When As₂Cl₉Cs₃ [P-3m1, trigonal] (at T = 300 K) is calculated with r²SCAN+rVV10, the a-axis phonon thermal conductivity κph is 0.53 W/m·K, the LTC along the b-axis is 0.53 W/m·K and the phonon thermal conductivity parallel to c is 0.49 W/m·K. We ran r2SCAN on Ba₃Bi₂O₁₆P₄ [C2/c, monoclinic] and found that its root-mean-square displacement of Ba along one axis at 298 K is 0.099 Å, its root-mean-square displacement of Bi along one axis at 298 K is 0.099 Å, its root-mean-square displacement of P along one axis at 298 K is 0.089 Å and its root-mean-square displacement of O along one axis at 298 K is 0.120 Å. When BiMnO₃ (bismuth manganese oxide) [C2/c, monoclinic] is calculated with r²SCAN+U, the ΔEf is -1.68 eV atom⁻¹. We ran r2SCAN on Ag5InF8 [C2/m] (remark: has imaginary modes; without LO-TO splitting) and found that its top zone-centre optical mode is 463 cm^-1.